| Compound | Symmetry | Case | Functional | Remark | Result |
|---|---|---|---|---|---|
| WMo2CrN4 | P-3m1 | (11-20) facet, 5.6 Å thick film | PBE | doubtful | density of states within about 0.2 eV of the Fermi energy 0.620 states/eV per atom |
| Bi2Sb2SeTeS4 | - | nanosheet | PBE | doubtful | electron affinity χ 4.73 eV |